DFT results

| formula | symmetry | system | functional | remark | result |
|---|---|---|---|---|---|
| Ga2Al4P3As3 | Pm | neutral Al vacancy (site 1 of 4), 24-atom cell | r²SCAN | doubtful: the moment doesn't fit the electron count, so bands are partly filled on this k-mesh | net spin magnetic moment per cell 1.293 Bohr magnetons; maximum atom-resolved spin moment 0.234 Bohr magnetons |
| NbGaF6 | R-3 | Zr substituting for Nb, 1 in 4 | mBEEF | doubtful | net spin magnetic moment per cell 1 Bohr magnetons |
| RhCo3 | Pm-3m, no. 221 | point defect Au(Rh), 1 in every 8 substituted | r²SCAN | doubtful | net spin magnetic moment per cell 54.24 Bohr magnetons |
| FrAuCl3 | I4/mmm, no. 139 | point defect Ni(Au) (4-fold site), 1 in every 8 substituted | GGA-PBEsol | - | net spin magnetic moment per cell 0.951 Bohr magnetons; maximum atom-resolved spin moment 0.615 Bohr magnetons |
| K2MoO2S2 | C2/c | neutral Mo interstitial, 28-atom cell | r2SCAN+D3(BJ) | - | net spin magnetic moment per cell 2 Bohr magnetons; maximum atom-resolved spin moment 1.680 Bohr magnetons |
| Mg3Nb6O11 | P-3m1 | Br substituting for O (next to 1 Mg and 3 Nb), 1 in 22 | r2SCAN+D3(BJ)-ATM | doubtful | net spin magnetic moment per cell 0.000 Bohr magnetons; maximum atom-resolved spin moment 0.000 Bohr magnetons |
| In5GaP2As4 | P3m1, no. 156 | neutral point defect In(P) (next to 4 In), 36 atoms per supercell | r²SCAN | doubtful: the moment doesn't fit the electron count, so bands are partly filled on this k-mesh | net spin magnetic moment per cell 1.556 Bohr magnetons; maximum atom-resolved spin moment 0.223 Bohr magnetons |
| MgVO3 | Cmcm, no. 63 | point defect Na(Mg), 1 in every 6 substituted | GGA-PBEsol | - | net spin magnetic moment per cell 5 Bohr magnetons; maximum atom-resolved spin moment 0.668 Bohr magnetons |
| SnGeSi2O8 | P2, no. 3 | neutral point defect V(Si) (site 1 of 2), 24 atoms per supercell | r²SCAN | - | net spin magnetic moment per cell 4 Bohr magnetons; maximum atom-resolved spin moment 0.597 Bohr magnetons |
| Ca4LaB3O10 | Cm, no. 8 | point defect Cl(O) (site 2 of 6), 1 in every 20 substituted | LDA | - | net spin magnetic moment per cell 1 Bohr magnetons; maximum atom-resolved spin moment 0.205 Bohr magnetons |
| Co2Ge3O8 | C2/m, no. 12 | point defect Sn(Ge) (site 2 of 2), 1 in every 6 substituted | GGA-PBEsol | - | net spin magnetic moment per cell 12 Bohr magnetons; maximum atom-resolved spin moment 2.476 Bohr magnetons |
| Ga6AlSb7 | R3, no. 146 | neutral point defect V(Sb) (site 3 of 3), 28 atoms per supercell | r²SCAN | doubtful: the moment doesn't fit the electron count, so bands are partly filled on this k-mesh | net spin magnetic moment per cell 0.500 Bohr magnetons; maximum atom-resolved spin moment 0.050 Bohr magnetons |
| chalcopyrite CuGaS2 | I-42d, no. 122 | point defect Bi(S), 1 in every 16 substituted | r²SCAN | - | net spin magnetic moment per cell 1 Bohr magnetons; maximum atom-resolved spin moment 0.209 Bohr magnetons |
| MgZn3Si2O8 | Imm2, no. 44 | neutral point defect V(Zn) (4-fold site), 28 atoms per supercell | TASK | - | net spin magnetic moment per cell 2 Bohr magnetons; maximum atom-resolved spin moment 0.333 Bohr magnetons |
| 4H-GeC | P6_3mc, no. 186 | neutral point defect V(Ge) (site 2 of 2), 32 atoms per supercell | r²SCAN | - | net spin magnetic moment per cell 0.000 Bohr magnetons; maximum atom-resolved spin moment 0.437 Bohr magnetons |
| BSiPN4 | R3, no. 146 | neutral point defect V(N) (3-fold site), 56 atoms per supercell | WC | - | net spin magnetic moment per cell 1 Bohr magnetons; maximum atom-resolved spin moment 0.186 Bohr magnetons |
| Ba2AgO6I | R-3, no. 148 | point defect Te(I), 1 in every 4 substituted | HSE | doubtful | net spin magnetic moment per cell 0.250 Bohr magnetons; maximum atom-resolved spin moment 0.048 Bohr magnetons |
| CSiO4 | P2_1, no. 4 | point defect Al(C), 1 in every 4 substituted | SCAN | - | net spin magnetic moment per cell 1 Bohr magnetons; maximum atom-resolved spin moment 0.211 Bohr magnetons |
| Ca2FeSbO6 | P21/c | neutral Fe vacancy, 40-atom cell | GGA-PBEsol | not the ground state; doubtful: the moment doesn't fit the electron count, so bands are partly filled on this k-mesh | net spin magnetic moment per cell 11.7 Bohr magnetons; maximum atom-resolved spin moment 3.775 Bohr magnetons |
| LiH3N3C3O3Cl | R3m, no. 160 | point defect Se(Cl), 1 in every 4 substituted | r2SCAN+D3(BJ) | doubtful: it relaxed to a cell whose proportions differ from the given one's by over 8% | net spin magnetic moment per cell 1 Bohr magnetons; maximum atom-resolved spin moment 0.429 Bohr magnetons |
| H4CuBO4Cl | P4/n | Al substituting for B, 1 in 4 | WC | - | net spin magnetic moment per cell 4 Bohr magnetons; maximum atom-resolved spin moment 0.671 Bohr magnetons |
| RaSrBr4 | R-3m, no. 166 | neutral point defect Ra(i), 24 atoms per supercell | MS0 | - | net spin magnetic moment per cell 2 Bohr magnetons; maximum atom-resolved spin moment 0.272 Bohr magnetons |
| Y6UO12 | R-3 | neutral Y interstitial, 38-atom cell | PBEsol+SOC | doubtful: the moment doesn't fit the electron count, so bands are partly filled on this k-mesh | net spin magnetic moment per cell 2.227 Bohr magnetons; maximum atom-resolved spin moment 1.201 Bohr magnetons; largest single-atom μ_orb (magnitude) 1.210 Bohr magnetons |
| Ba4Ta2O9 | P6_3/m, no. 176 | point defect In(Ta), 1 in every 4 substituted | BLYP | - | net spin magnetic moment per cell 2 Bohr magnetons; maximum atom-resolved spin moment 0.460 Bohr magnetons |
| In2Al6AsSb7 | P3m1, no. 156 | point defect Sn(Sb) (site 6 of 7), 1 in every 28 substituted | optB88-vdW | doubtful: the moment doesn't fit the electron count, so bands are partly filled on this k-mesh | net spin magnetic moment per cell 0.548 Bohr magnetons; maximum atom-resolved spin moment 0.088 Bohr magnetons |
| Mg2PdO4 | Imma, no. 74 | point defect Li(Mg) (6-fold site), 1 in every 16 substituted | r2SCAN+D3(BJ) | - | net spin magnetic moment per cell 0.987 Bohr magnetons; maximum atom-resolved spin moment 0.114 Bohr magnetons |
| ordered MgSe0.5Te0.5 | P4/mmm, no. 123 | point defect Sb(Se), doped with 6.25% antimony | r2SCAN+D4 | - | net spin magnetic moment per cell 1 Bohr magnetons; maximum atom-resolved spin moment 0.376 Bohr magnetons |
| hcp Ag | P6_3/mmc, no. 194 | point defect Fe(Ag), 1 in every 36 substituted | r2SCAN-L | doubtful | net spin magnetic moment per cell 3.411 Bohr magnetons |
| double perovskite Sr2AlTaO6 | Fm-3m, no. 225 | point defect Pt(Ta), 1 in every 4 substituted | TASK | - | net spin magnetic moment per cell 0.994 Bohr magnetons; maximum atom-resolved spin moment 0.358 Bohr magnetons |
| Ba2MgH6 | Fm-3m, no. 225 | point defect Ag(Mg), 1 in every 8 substituted | r2SCAN+D3(BJ)-ATM | - | net spin magnetic moment per cell 1 Bohr magnetons; maximum atom-resolved spin moment 0.263 Bohr magnetons |
| NaZnSO4F | C2/c, no. 15 | point defect N(O) (site 2 of 2), 1 in every 16 substituted | r²SCAN | - | net spin magnetic moment per cell 1 Bohr magnetons; maximum atom-resolved spin moment 0.530 Bohr magnetons |
| Mo4SSe4Te3 | Cm, no. 8 | neutral point defect Mo(Se) (site 4 of 4), 24 atoms per supercell | r²SCAN | - | net spin magnetic moment per cell 2 Bohr magnetons; maximum atom-resolved spin moment 1.879 Bohr magnetons |